First-principles data

Compound  Symmetry  Functional  Result
wurtzite-derived Mg₂PN₃  -  r2SCAN  zz component of the Mg electric-field-gradient tensor in its principal axis system 0.97 ×10²¹ V/m²; asymmetry parameter of the electric field gradient at Mg 0.74; abs(CQ) for Mg 4.66 MHz; frequency of the uppermost Mg NQR line 1.29 MHz; zz component of the P electric-field-gradient tensor in its principal axis system -4.21 ×10²¹ V/m²; asymmetry parameter of the electric field gradient at P 0.81
tetragonal K₂CuPdF₆  No. 139  r2SCAN+U  zz component of the K electric-field-gradient tensor in its principal axis system 0.44 ×10²¹ V/m²; asymmetry parameter of the electric field gradient at K 0.00; abs(CQ) for K 0.635 MHz; frequency of the uppermost K NQR line 0.318 MHz; zz component of the Cu electric-field-gradient tensor in its principal axis system -23.6 ×10²¹ V/m²; asymmetry parameter of the electric field gradient at Cu 0.00
BaGeN  C2/m  r2SCAN  zz component of the Ba electric-field-gradient tensor in its principal axis system -7.82 ×10²¹ V/m²; asymmetry parameter of the electric field gradient at Ba 0.35; abs(CQ) for Ba 44.6 MHz; frequency of the uppermost Ba NQR line 22.7 MHz; zz component of the Ge electric-field-gradient tensor in its principal axis system -8.09 ×10²¹ V/m²; asymmetry parameter of the electric field gradient at Ge 0.16
Y6PdSb2  P-62m  r2SCAN+rVV10  zz component of the Pd electric-field-gradient tensor in its principal axis system 13.3 ×10²¹ V/m²; asymmetry parameter of the electric field gradient at Pd 0.00; abs(CQ) for Pd 212 MHz; frequency of the uppermost Pd NQR line 63.5 MHz; zz component of the Sb electric-field-gradient tensor in its principal axis system -3.22 ×10²¹ V/m²; asymmetry parameter of the electric field gradient at Sb 0.00
C2H2AgN7O4  P212121  r2SCAN+rVV10  zz component of the Ag electric-field-gradient tensor in its principal axis system -10.9 ×10²¹ V/m²; asymmetry parameter of the electric field gradient at Ag 0.70
orthorhombic Ni₆Pt₅Ga  No. 71  r2SCAN  zz component of the Ga electric-field-gradient tensor in its principal axis system 5.17 ×10²¹ V/m²; asymmetry parameter of the electric field gradient at Ga 0.14; abs(CQ) for Ga 21.4 MHz; frequency of the uppermost Ga NQR line 10.7 MHz
monoclinic La₂(SO₄)₃  No. 15  r2SCAN  zz component of the La electric-field-gradient tensor in its principal axis system -4.93 ×10²¹ V/m²; asymmetry parameter of the electric field gradient at La 0.17; abs(CQ) for La 24.6 MHz; frequency of the uppermost La NQR line 5.25 MHz
orthorhombic Hg·NH₃  No. 39  r2SCAN+rVV10  zz component of the N electric-field-gradient tensor in its principal axis system -7.20 ×10²¹ V/m²; asymmetry parameter of the electric field gradient at N 0.10; abs(CQ) for N 3.56 MHz; frequency of the uppermost N NQR line 2.76 MHz
orthorhombic Ba₃CrO₆  No. 36  r2SCAN  zz component of the Cr electric-field-gradient tensor in its principal axis system -1.91 ×10²¹ V/m²; asymmetry parameter of the electric field gradient at Cr 0.09; abs(CQ) for Cr 6.93 MHz; frequency of the uppermost Cr NQR line 3.47 MHz
orthorhombic NaEu₂Se₃  No. 71  r2SCAN+rVV10  zz component of the Na electric-field-gradient tensor in its principal axis system -0.37 ×10²¹ V/m²; asymmetry parameter of the electric field gradient at Na 0.27; abs(CQ) for Na 0.926 MHz; frequency of the uppermost Na NQR line 0.469 MHz; zz component of the Eu electric-field-gradient tensor in its principal axis system -0.77 ×10²¹ V/m²; asymmetry parameter of the electric field gradient at Eu 0.60
rhombohedral Sc₄Ru₂PdZn  No. 166  r2SCAN  zz component of the Ru electric-field-gradient tensor in its principal axis system -1.32 ×10²¹ V/m²; asymmetry parameter of the electric field gradient at Ru 0.00; abs(CQ) for Ru 14.7 MHz; frequency of the uppermost Ru NQR line 4.41 MHz; zz component of the Pd electric-field-gradient tensor in its principal axis system -0.53 ×10²¹ V/m²; asymmetry parameter of the electric field gradient at Pd 0.00
triclinic C₁₄H₁₆N₂S  No. 2  r2SCAN+rVV10  zz component of the S electric-field-gradient tensor in its principal axis system 17.3 ×10²¹ V/m²; asymmetry parameter of the electric field gradient at S 0.85; abs(CQ) for S 29.0 MHz; frequency of the uppermost S NQR line 16.2 MHz
Ti4Ta2NbMo2  P-1  r2SCAN  zz component of the Ta electric-field-gradient tensor in its principal axis system 6.12 ×10²¹ V/m²; asymmetry parameter of the electric field gradient at Ta 0.86; abs(CQ) for Ta 469 MHz; frequency of the uppermost Ta NQR line 92.6 MHz; zz component of the Nb electric-field-gradient tensor in its principal axis system -5.21 ×10²¹ V/m²; asymmetry parameter of the electric field gradient at Nb 0.47
CaEuRh2In4  Amm2  r2SCAN  zz component of the Ca electric-field-gradient tensor in its principal axis system -3.05 ×10²¹ V/m²; asymmetry parameter of the electric field gradient at Ca 0.87; abs(CQ) for Ca 3.01 MHz; frequency of the uppermost Ca NQR line 0.593 MHz; zz component of the Eu electric-field-gradient tensor in its principal axis system 9.64 ×10²¹ V/m²; asymmetry parameter of the electric field gradient at Eu 0.69
Ba2Mg4InSn3  P-4m2  r2SCAN  zz component of the Ba electric-field-gradient tensor in its principal axis system 3.90 ×10²¹ V/m²; asymmetry parameter of the electric field gradient at Ba 0.44; abs(CQ) for Ba 22.2 MHz; frequency of the uppermost Ba NQR line 11.5 MHz; zz component of the In electric-field-gradient tensor in its principal axis system -19.7 ×10²¹ V/m²; asymmetry parameter of the electric field gradient at In 0.00
orthorhombic DyPdGa₂  No. 63  r2SCAN  zz component of the Pd electric-field-gradient tensor in its principal axis system -4.15 ×10²¹ V/m²; asymmetry parameter of the electric field gradient at Pd 0.82; abs(CQ) for Pd 66.2 MHz; frequency of the uppermost Pd NQR line 18.0 MHz; zz component of the Ga electric-field-gradient tensor in its principal axis system 3.82 ×10²¹ V/m²; asymmetry parameter of the electric field gradient at Ga 0.26